DFT results

a freestanding ($\bar{1}$11)-oriented monoclinic HfO$_{2}$ (P21/c) thin film with a thickness of 5 cation layers (bare) was studied in r2SCAN+rVV10 (remark: not checked against measurements), where its spacing between cation layers 1 and 2 (counted from the surface, mean of both faces) equals 3.150 Å and its spacing between cation layers 2 and 3 (counted from the surface, mean of both faces) equals 3.140 Å.
Within r2SCAN+rVV10, a free-standing (111) film of 5 cation layers cut from polar orthorhombic (Pca21) ZrO2 (polar axis c, with 4 H2O taken up on each face and 1 × (H⁺ taken off on the positive face and H⁺ added on the negative face) per 46 Å² cell) (remark: not checked against measurements) is found to have a spacing between cation layers 1 and 2 (counted from the polarization's positive face) of 2.949 Å, a spacing between cation layers 2 and 3 (counted from the polarization's positive face) of 2.960 Å, a spacing between cation layers 3 and 4 (counted from the polarization's positive face) of 2.964 Å and a spacing between cation layers 4 and 5 (counted from the polarization's positive face) of 2.957 Å.